Computed values

At the DFT (PBEsol) level, orthorhombic Sc6Pd3LiAg2 (Immm) shows an atomic volume of 18 Å^3/atom.